* trigonal TaV5 intermetallic (space group P-3m1): r²SCAN+SOC DOS near EF (about ±0.2 eV) 1.544 states/eV per atom
* tetragonal AgIn2AsS2 (space group I-4m2), under 2 GPa pressure: HSE06 cell volume per atom 25 A^3/atom
* hexagonal Zr3Pt2RhZn3 intermetallic (space group P-62m): HSE06 theoretical band gap 0.0 eV
* Cs2TlIrCl6 (space group Fm-3m): LDA cell volume per atom 28 A^3/atom
* Zn3Cd2In2S8 (space group F222), -3.6% biaxial strain in the (001) plane: HSEsol cell volume per atom 22 A^3/atom
* monoclinic strontium zirconium titanium oxide Sr2ZrTiO6 (space group C2/m), +0.8% (001) biaxial strain: PBEsol low-frequency dielectric constant 97
* La3Zn2 (space group I4/mmm): r2SCAN DOS near EF (about ±0.2 eV) 0.957 states/eV per atom, Voigt–Reuss–Hill shear modulus 21.35 GPa, E_VRH 53.00 GPa, C11 66.56 GPa, C12 30.75 GPa, C13 22.80 GPa
* monoclinic scandium titanium niobium oxide Sc2TiNbO7 (space group Cm): AM05+U (remark: doubtful: a missing or small moment may come from starting with too little spin, or none) DOS near EF (about ±0.4 eV) 0.297 states/eV per atom